DFT results

Task: estimate the r2SCAN meta-GGA result for magnesium on the tantalum site (Mg_Ta) in Ta2N (ditantalum nitride) (P-31m) (remark: not checked against measurements).
Answer: heat of solution of magnesium (references: bulk Mg and bulk Ta) 1.03 eV

Task: estimate the DFT-LDA result for AlN:Mg,Hf (16.7 and 16.7 cat%, respectively), layered hexagonal structure with the layers fixed flat (clamped to the wurtzite phase's (0001) plane at -2% biaxial strain, one quasi-random Al32Mg8Hf8N48 cell) (remark: not checked against measurements).
Answer: a-axis lattice constant 3.154 Å and c-axis length 4.552 Å

Q: What does HSE06 on r2SCAN geometries give for an O atom (bonded to 1 In, 1 Ga and 1 Zn; 3.51 Å from the defect) at interstitial H (charge -1; as a hydroxyl; nearest metals Ga at 2.4 Å, In at 2.7 Å, In at 2.7 Å, In at 2.9 Å and In at 3.1 Å) in amorphous In-Ga-Zn oxide (In:Ga:Zn = 4:1:1) (remark: such values missed their lab check; a learned potential made the glass; metals trap two of the electrons, and in HSE06 such forms are almost never as stable as charge +1; includes a lasting rearrangement of the glass)?
A: The electric quadrupole coupling constant C_Q of the O-17 nucleus is 3.48 MHz.

Task: estimate the r2SCAN on HSE06 geometries result for the oxygen–silicon complex (O_P–Si_In) in zincblende indium phosphide (F-43m) (charge +1, spin 1/2, about Cs symmetry, nucleus: In with 3 P at 2.54 to 2.56 Å, with the most spin, mean of 2 alike) (remark: this charge is never the stable one).
Answer: integrated spin magnetization in the atom's Voronoi volume 0.209 electrons

Task: estimate the r2SCAN+rVV10 result for the band of the bend of CH bonded to two C and Ru (mixed with the C-C stretch of CH bonded to two C and Ru; the highest in wavenumber of 7 such; 3 modes per cell) at the reacting site after the step RuCp2 → C10H9Ru* + H* (RuCp2 dissociates at a C-H bond of a ring) on Ir(111) + 1/4 ML O (fcc hollows, 2×2) (1.0 nm² cell) (remark: the product may have lower forms).
Answer: relative contribution of the named vibration to the band 57 %

Task: estimate the HSE06 hybrid DFT result for a missing oxygen atom near the interface of o-Hf0.5Zr0.5O2(100) on a-Al2O3 (5.9 Å into the orthorhombic Hf0.5Zr0.5O2 from interface 1, at a site bonded to 1 Hf + 2 Zr) (remark: one site in one model; this method missed its lab check; includes rebonding).
Answer: configuration coordinate displacement ΔQ for the 0/-2 transition 8.4 amu^½ Å

Q: What does ωB97M-V//ωB97X-D3(BJ) give for the reactant adduct in the vapor-phase protolysis step SiF3OH + H2O → SiF2(OH)2 + HF (singlet) (remark: not checked against measurements)?
A: The ΔH_298 with respect to the isolated reactants is -29.1 kJ mol⁻¹.

Q: What does rev-vdW-DF2 give for the reaction TiCpCl3(g) + 2 SiHCl3(g) + 2 H2(g) → TiSi(s) + SiCl4(g) + CpH(g) + 5 HCl(g) (remark: this method missed its lab check, putting depositions too far uphill)?
A: The ΔE_rxn (electronic) is 4.78 eV, the Gibbs free energy change at 200 °C for gaseous reactants and products each at 1 bar is 3.52 eV, the Gibbs free energy change at 300 °C for gaseous reactants and products each at 1 bar is 3.26 eV and the Gibbs free energy change at 400 °C for gaseous reactants and products each at 1 bar is 3.00 eV.

Q: What does HSE06 hybrid DFT give for the hydrogen interstitial (H_i) in hexagonal boron nitride (net spin 1 μB at charge 0 and 0 μB at charge -1) (remark: one charge is never the lowest (negative U))?
A: The configuration coordinate displacement ΔQ for the 0/-1 transition is 1.61 amu^½ Å and the largest shift in atomic position between the relaxed 0 and -1 charge states is 0.22 Å.

Q: What does rev-vdW-DF2 give for the reaction HfI4* + Si* → HfI3* + SiI* on Si-terminated HfSi(210) (axes b < c < a)?
A: The d(Hf–I) at the transition state for the bond being cleaved is 3.62 Å, the transition-state I–Si distance for the bond being formed is 3.22 Å, the ν_imag of the transition state (magnitude, slab frozen) is 51 cm⁻¹, the net adsorbate charge at the transition state from Bader analysis is -0.96 e and the ZPE correction to the forward barrier is 0.00 eV.

Task: estimate the ωB97M-V//ωB97X-D3(BJ) result for the reactant complex of the gas-phase protolysis MoO2(acac)2 + HN(CH3)2 → MoO2(N(CH3)2)(acac) + Hacac (singlet; Hacac: acetylacetone (enol), acac: acetylacetonate) (remark: not checked against measurements).
Answer: ΔH_298 with respect to the isolated reactants -32.3 kJ mol⁻¹

Q: What does r2SCAN molecular dynamics give for the recoil ejection of Ru from the surface of bare Ru(10-10) (kick 50° from the outward normal at a random open azimuth to the Ru atom, which has 8 Ru-Ru bonds to the surface and is outermost, 0.92 nm² cell at 0 K) (remark: this method missed its lab check on differences between elements' cohesive energies; r2SCAN probably overstates the slab's magnetism; it probably has to squeeze past another atom; a weaker kick sends it skimming sideways, and might free it in the end)?
A: The energy threshold for recoil-induced ejection (E_thr) is 16.8 eV and the ratio of threshold recoil energy to frozen-atom removal energy is 2.18.